| Compound | Space group | System | Theory | Remark | Result |
|---|---|---|---|---|---|
| tavorite vanadium fluorophosphate | - | at T = 300 K | r2SCAN+U | - | 50% thermal conductivity accumulation frequency at 100 nm grain size 101 cm⁻¹; 90% thermal conductivity accumulation frequency at 100 nm grain size 339 cm⁻¹ |
| BeGaAlSe4 | I-4 | - | r2SCAN | - | formation energy -0.9 eV per atom |
| RhSbSe4 | C2/m | at 600 K | r2SCAN+rVV10 | - | κ-weighted median phonon group velocity for transport along the least conductive direction 1.2 km s⁻¹; median τ of heat-carrying phonons along the direction of lowest κ 40 ps |
| Pr3TiSb5 | P6_3/mcm, #193 | - | r2SCAN | - | vF,rms 0.54 ×10⁶ m/s; ω_log 12 meV; Allen–Dynes root-mean-square phonon frequency ω2 14 meV; λ⟨ω²⟩ 90 meV²; median phonon energy weighted by α²F(ω)/ω 13 meV; phonon cutoff energy 27 meV |
| 15R-zinc sulfide | - | - | r2SCAN | - | phonon free energy Fph(50 K) 39 meV per atom; phonon free energy Fph(100 K) 36 meV per atom; phonon free energy Fph(200 K) 21 meV per atom; phonon free energy Fph(298 K) -5 meV per atom; phonon free energy Fph(600 K) -125 meV per atom; phonon free energy Fph(1000 K) -342 meV per atom |
| V2O5 (vanadium pentoxide) | Fdd2, #43 | - | r2SCAN | - | powder d_eff 4.49 pm/V; maximum second-order NLO coefficient d for co-polarized fundamental and SH waves 6.18 pm/V; Miller coefficient 0.468 pm/V |
| Pb5Zr4TiO15 (PZT 80/20) | Cm, #8 | - | r2SCAN | - | formation energy -2.7 eV per atom |
| LiInS2 (lithium thioindate) | Pna2_1, #33 | - | r2SCAN | - | stiffness coefficient c11 68.0 GPa; stiffness coefficient c12 31.1 GPa; stiffness coefficient c13 24.7 GPa; stiffness coefficient c22 58.4 GPa; stiffness coefficient c23 24.0 GPa; stiffness coefficient c33 73.2 GPa |
| beta-OsP4 | P-1 | - | r2SCAN | - | formation energy -0.5 eV per atom |
| triclinic copper tungstate | - | at T = 300 K | r2SCAN | - | κ_lat (a axis) 6.0 W/m·K; κph ∥ b 9.3 W/m·K; κph ∥ c 5.2 W/m·K |
| NaH2AsO4·H2O | P2_1/m, #11 | hole carriers | r2SCAN with spin–orbit coupling | The holes are so heavy that they may hop rather than move in bands, which the calculation assumes | highest power factor normalised by the relaxation time at 300 K 11 ×10¹⁰ W/(m K² s); highest power factor normalised by the relaxation time at 600 K 12 ×10¹⁰ W/(m K² s); highest power factor normalised by the relaxation time at 900 K 12 ×10¹⁰ W/(m K² s) |
| InGaSe3 | Cmc21 | - | r2SCAN+rVV10 and r2SCAN | - | stiffness coefficient c11 97.3 GPa; stiffness coefficient c12 19.7 GPa; stiffness coefficient c13 26.8 GPa; stiffness coefficient c22 37.6 GPa; stiffness coefficient c23 11.1 GPa; stiffness coefficient c33 108 GPa |